Y4ZnAl3 (space group P4/mmm) by HSE06 (remark: doubtful: it includes the strain energy of another functional's geometry) -> formation energy -0.5 eV/atom